Calculated properties

Task: estimate the DFT (PBEsol) result for TaNbAu (space group Ima2).
Answer: density of states N(E) averaged over approximately EF ± 0.4 eV 0.904 states/eV per atom and mixing energy relative to Nb2Au and Ta2Au in the I4/mcm structure 0.010 meV/atom

Q: What does hybrid DFT (HSE06) give for neutral niobium on the antimony site in Nb5Ga2Sb (space group I4/mcm, No. 140) (32-atom cell)?
A: The density of states N(E) averaged over approximately EF ± 0.4 eV is 0.335 states/eV per atom.

Task: estimate the DFT (PBEsol) result for Pd substituting for Al in MoSi2-type Au2Al (space group I4/mmm) (1 in 9).
Answer: density of states N(E) averaged over approximately EF ± 0.4 eV 0.277 states/eV per atom

Q: What does SCAN+rVV10 give for 2H-TaS2 (space group P63/mmc, No. 194)?
A: The density of states N(E) averaged over approximately EF ± 0.4 eV is 0.615 states/eV per atom.